Calculated properties

tetragonal Mg2Pd4Cu2B (No. 139) by DFT (r2SCAN) => worst-axis resistivity scaling figure of merit ρ0 × λ 17.0 ×10⁻¹⁶ Ω m²